Simulation summary

crystal  system  method  Zr 4d component of the MO hosting the attached electron after dissociation of the anion [%]  Zr 5s component of the MO hosting the attached electron after dissociation of the anion [%]  F 2p component of the MO hosting the attached electron after dissociation of the anion [%]  spatial extent (rms radius) of the excess-electron orbital in the fragmented anion [angstrom]
gaseous ZrF4(OH2)  name: aquatetrafluorozirconium  ωB97M-V//ωB97X-D3(BJ)  60  31  6  1.7